Simulation summary

Formula & Theory & Remark & Result \\
\hline
F-43m ZnSe(111)A/P-3m1 CaZn2As2(0001) stack & r2SCAN+rVV10 & - & separation work 0.86 J m-2; shortest nearest-neighbour distance across the interface 2.59 Å; potential step due to the interface dipole -0.21 eV \\
P-4m2 AlGaAs2(112) [zincblende (110)]/Fm-3m ScN(100) stack & r2SCAN+rVV10 & - & separation work 0.58 J m-2; shortest nearest-neighbour distance across the interface 1.96 Å; potential step due to the interface dipole 1.79 eV \\
P4/nmm LaCuOS(102)/P-4m2 AlInP2(100) [zincblende (110)] stack & r2SCAN+rVV10 & - & separation work 1.21 J m-2; shortest nearest-neighbour distance across the interface 1.80 Å; potential step due to the interface dipole -1.40 eV \\
P4132 Ta3Al2C(110)/F-43m CdS(110) stack & r2SCAN+rVV10 & this method failed a lab check: work of separation & separation work 1.81 J m-2 \\